DFT results

At the band alignment in G0W0 (on r²SCAN's bands) level, the (001) surface plane of KAgS [P4/nmm] shows a G₀W₀ ionisation potential (IP) of 3.15 eV and an EA (G0W0) of 1.15 eV.
At the G0W0 from r²SCAN, with the vacuum from r²SCAN level, the (001) surface plane of BaTe₃O₉ [P2₁/m] shows a G₀W₀ ionisation potential (IP) of 7.34 eV and an EA (G0W0) of 3.51 eV.
At the band alignment in G0W0 (on r²SCAN's bands) level, the (100) surface plane of Cs₂GeSi [C2/c] shows a G₀W₀ ionisation potential (IP) of 2.94 eV and a one-shot GW electron affinity at the most stable facet of 0.39 eV.
According to G0W0 from r²SCAN, with the vacuum from r²SCAN, the (101) surface of CaAlGeN3 [P21] has a G₀W₀ ionisation potential (IP) of 6.37 eV and an EA (G0W0) of 1.35 eV.
According to band alignment in G0W0 (on r²SCAN's bands), the (010) surface of ZnSbO3F [Cm] has a G₀W₀ ionisation potential (IP) of 9.59 eV and a one-shot GW electron affinity at the most stable facet of 6.05 eV.
According to band alignment in G0W0 (on r²SCAN's bands), the (001) surface of CdP2 [P41212] has a G₀W₀ ionisation potential (IP) of 5.44 eV and a one-shot GW electron affinity at the most stable facet of 3.24 eV.
At the band alignment in G0W0 (on r²SCAN's bands) level, the (11-1) surface of Tl2HgCdInTa3O14 [C2/c] (remark: from the mean of two faces 0.4 eV apart) shows a G₀W₀ ionisation potential (IP) of 8.58 eV.
At the band alignment in G0W0 (on r²SCAN's bands) level, the (100) surface plane of Al₄Ge₃Sb₄SiO₂₄ [Pmm2] shows a G₀W₀ ionisation potential (IP) of 9.89 eV and a one-shot GW electron affinity at the most stable facet of 4.88 eV.
According to band alignment in G0W0 (on r²SCAN's bands), the (2-1-11) surface of BaSr2Mg6N6 [P-31m] has a G₀W₀ ionisation potential (IP) of 3.71 eV and a one-shot GW electron affinity at the most stable facet of 0.67 eV.
According to band alignment in G0W0 (on r²SCAN's bands), the (001) surface plane of Ba₂MgO₃ [C2/c] has a G₀W₀ ionisation potential (IP) of 6.01 eV and an EA (G0W0) of 0.26 eV.
According to G0W0 from r²SCAN, with the vacuum from r²SCAN, the (10-10) surface plane of NaTlF₄ [P6₃mc] has a G₀W₀ ionisation potential (IP) of 11.12 eV and an EA (G0W0) of 5.47 eV.
At the G0W0 from r²SCAN, with the vacuum from r²SCAN level, the (100) surface plane of LiV₃O₈ [P2₁/m] shows a G₀W₀ ionisation potential (IP) of 7.97 eV and an EA (G0W0) of 4.97 eV.
At the band alignment in G0W0 (on r²SCAN's bands) level, the (310) surface plane of Ba₃SrTi₄O₁₂ [I4mm] (remark: a learned potential puts a cut that couldn't be used 0.13 J/m² lower) shows a G₀W₀ ionisation potential (IP) of 6.63 eV and a one-shot GW electron affinity at the most stable facet of 3.08 eV.
At the band alignment in G0W0 (on r²SCAN's bands) level, the (0001) surface plane of CaPb₂MgTe₂O₁₂ [P-3] shows a G₀W₀ ionisation potential (IP) of 10.47 eV and a one-shot GW electron affinity at the most stable facet of 6.88 eV.
At the band alignment in G0W0 (on r²SCAN's bands) level, the (110) surface plane of CdAu₂O₄ [I4₁/a] (remark: a learned potential puts a cut that couldn't be used 0.17 J/m² lower) shows a G₀W₀ ionisation potential (IP) of 7.27 eV and a one-shot GW electron affinity at the most stable facet of 4.39 eV.
According to band alignment in G0W0 (on r²SCAN's bands), the (100) surface plane of PbGaF₇ [P2₁] has a G₀W₀ ionisation potential (IP) of 13.54 eV and a one-shot GW electron affinity at the most stable facet of 8.75 eV.